{"compound": "unimolecular decomposition of gaseous Au(PH3)⁺ to PH3⁺ and atomic gold", "method": "ωB97M-V//ωB97X-D3(BJ)", "remark": "not checked against measurements", "dissociation energy at 0 K [eV]": 4.14}
{"compound": "gas-phase dissociation SiHMe(OEt)2⁺ → SiHMe(OEt) + OEt⁺ (rearranged)", "method": "ωB97M-V//ωB97X-D3(BJ)", "remark": "not checked against measurements", "dissociation energy at 0 K [eV]": 1.97}
{"compound": "the gas-phase dissociation GaMe(OH)⁺ → Ga(OH) + CH3⁺", "method": "ωB97M-V//ωB97X-D3(BJ)", "remark": "not checked against measurements", "dissociation energy at 0 K [eV]": 3.89}
{"compound": "Sb(OH) + OH⁺ product channel in the gas-phase dissociation of Sb(OH)2⁺", "method": "ωB97M-V//ωB97X-D3(BJ)", "remark": "not checked against measurements", "dissociation energy at 0 K [eV]": 8.96}
{"compound": "formation of BHI⁺ by gas-phase elimination of atomic I from the rearranged molecular ion BHI2⁺", "method": "ωB97M-V//ωB97X-D3(BJ)", "remark": "not checked against measurements", "dissociation energy at 0 K [eV]": 1.29}
{"compound": "breakup of the free negative ion Se(OH)⁻ into separated Se and OH⁻ fragments", "method": "ωB97M-V//ωB97X-D3(BJ)", "remark": "not checked against measurements", "dissociation energy at 0 K [eV]": 2.83}
{"compound": "gas-phase dissociation (CH2SiCl2)2⁺ → C2H4Cl3Si2⁺ (SMILES Cl[Si]1C[Si](Cl)(Cl)C1) (rearranged) + Cl", "system": "parent molecule: 1,1,3,3-tetrachloro-1,3-disilacyclobutane", "method": "ωB97M-V//ωB97X-D3(BJ)", "remark": "not checked against measurements", "dissociation energy at 0 K [eV]": 2.16}
{"compound": "loss of a neutral Cl atom from gaseous GaCl⁻ to give Ga⁻", "method": "ωB97M-V//ωB97X-D3(BJ)", "remark": "not checked against measurements; an atom's spin-orbit lowering may be too small", "dissociation energy at 0 K [eV]": 4.73}
{"compound": "the gas-phase dissociation Ti(NEtMe)3⁻ → Ti(NEtMe)2 + NEtMe⁻", "method": "ωB97M-V//ωB97X-D3(BJ)", "remark": "not checked against measurements", "dissociation energy at 0 K [eV]": 3.13}
{"compound": "the gas-phase dissociation In(hfac)⁺ → In⁺ + hfac", "system": "hfac: hexafluoroacetylacetonato", "method": "ωB97M-V//ωB97X-D3(BJ)", "remark": "not checked against measurements", "dissociation energy at 0 K [eV]": 1.10}
{"compound": "dissociation of AsS⁻ into As and S⁻ in the gas phase", "method": "ωB97M-V//ωB97X-D3(BJ)", "remark": "not checked against measurements", "dissociation energy at 0 K [eV]": 3.46}
{"compound": "gas-phase dissociation C6F12O⁻ → (CF3)2CFCO⁻ (as loosely held pieces) + C2F5", "system": "parent molecule: perfluoro(2-methyl-3-pentanone)", "method": "ωB97M-V//ωB97X-D3(BJ)", "remark": "not checked against measurements", "dissociation energy at 0 K [eV]": 2.38}
{"compound": "gas-phase fragmentation of AsHBr⁺ to H⁺ and neutral AsBr", "method": "ωB97M-V//ωB97X-D3(BJ)", "remark": "not checked against measurements", "dissociation energy at 0 K [eV]": 7.47}
{"compound": "BH + CO⁺ product channel in the gas-phase dissociation of BH(CO)⁺", "method": "ωB97M-V//ωB97X-D3(BJ)", "remark": "not checked against measurements; unsure, as CCSD(T) disagrees", "dissociation energy at 0 K [eV]": 6.92}
{"compound": "gas-phase dissociation W(NtBu)2(NMe2)⁻ → W(NtBu)(NMe2)⁻ + NtBu", "method": "ωB97M-V//ωB97X-D3(BJ)", "remark": "not checked against measurements; a ground state's spin is unsure", "dissociation energy at 0 K [eV]": 5.84}
{"compound": "B⁻ + SiH3 dissociation channel of gaseous B(SiH3)⁻", "method": "ωB97M-V//ωB97X-D3(BJ)", "remark": "not checked against measurements", "dissociation energy at 0 K [eV]": 3.17}